{"compound": "Y2Pt6Si", "space_group": "R-3m", "method": "r2SCAN+SOC", "remark": "doubtful: it includes the strain energy of another functional's geometry", "heat of formation [eV/atom]": -1.14}
{"compound": "hexagonal V4InC2Sb", "space_group": "P-6m2", "method": "r2SCAN+SOC", "remark": "doubtful: it includes the strain energy of another functional's geometry", "heat of formation [eV/atom]": -0.40}
{"compound": "orthorhombic AgCu2I2Br2", "space_group": "Cmm2", "method": "DFT-PBEsol", "volume per atom [A^3/atom]": 28.7}
{"compound": "orthorhombic BiSF", "space_group": "Pnma", "method": "r2SCAN+D3(BJ)", "cell length a [Å]": 6.697, "lattice parameter b [Å]": 3.915, "c [Å]": 8.567}
{"compound": "TiVMo6", "space_group": "P4/mmm", "system": "Sn substituting for V, 1 in 4", "method": "r2SCAN+D3(BJ)-ATM", "substitution energy E_sub [eV]": 1.31}
{"compound": "cubic HoB12 (holmium dodecaboride)", "space_group": "Fm-3m", "system": "(001) surface, 3.7 Å film", "measured": "bulk HoB12 (Fm-3m): band gap 0 eV (metallic, no gap)", "method": "DFT-HSE06", "theoretical bandgap energy [eV]": 0.00}
{"compound": "Hf2NiP", "space_group": "P21/m", "system": "(010) surface, 7.1 Å film", "method": "MACE-MPA-0 (machine-learned potential)", "specific surface energy [J m-2]": 1.98}
{"compound": "orthorhombic Ag2CdGeS2Se2", "space_group": "Fmm2", "method": "DFT-HSE06", "theoretical bandgap energy [eV]": 1.20}
{"compound": "tetragonal Pt9CuZn2", "space_group": "P4/mmm", "method": "HISS", "DOS near EF (about ±0.4 eV) [states/eV per atom]": 0.578}
{"compound": "rhombohedral Ga2Al2N3P", "space_group": "R3m", "system": "neutral P antisite on the Ga site (P_Ga) (next to 1 N), 32-atom cell, from the pure elements", "method": "MACE-MPA-0 (machine-learned potential)", "remark": "doubtful", "formation enthalpy [eV]": 0.65}
{"compound": "trigonal La2Pd6B", "space_group": "P-3m1", "method": "DFT-HSE06", "DOS near EF (about ±0.2 eV) [states/eV per atom]": 0.189}
{"compound": "GdAgSi", "space_group": "P-62m", "method": "DFT-r2SCAN", "C13 [GPa]": 64.89, "C33 [GPa]": 160.7, "C44 [GPa]": 68.64, "largest local magnetic moment (spin contribution) [μB]": 7.093, "Poisson's ratio from the Hill-averaged bulk and shear moduli": 0.249, "longitudinal sound velocity vl (polycrystalline) [km s⁻¹]": 4.535}
{"compound": "tetragonal Nb2Mo3", "space_group": "P4/mmm", "system": "(110) surface, 9.0 Å film", "method": "DFT-HSE06", "DOS near EF (about ±0.2 eV) [states/eV per atom]": 0.569}
{"compound": "tetragonal Nb4ZnSi", "space_group": "P4/mcc", "method": "DFT-r2SCAN", "cell length a [Å]": 6.226, "c [Å]": 5.104, "calculated density [g cm⁻³]": 7.806, "average nearest-neighbor distance ⟨dNN⟩ [Å]": 2.608, "smallest interatomic separation [Å]": 2.552}
{"compound": "monoclinic ordered K2PdTe0.5Se1.5", "space_group": "Cm", "method": "DFT-HSE06", "θD^el [K]": 170.5}
{"compound": "Pd2AuSe3", "space_group": "P-3m1", "system": "neutral Au vacancy, 36-atom cell", "method": "r2SCAN+SOC", "DOS near EF (about ±0.4 eV) [states/eV per atom]": 0.391}